{"formula": "alpha-Al2O3", "case": "F_O–Hf_Al center, charge +1, spin 1/2, about C1 symmetry, nucleus: Al with 6 O at 1.81 to 1.99 Å, 3.55 Å from the atom with the most spin", "xc": "DD-PBE0 on HSE06 geometries", "quadrupole coupling eQVzz/h of ²⁷Al [MHz]": -4.64, "net spin on the atom (in its Voronoi cell) [electrons]": 0.005}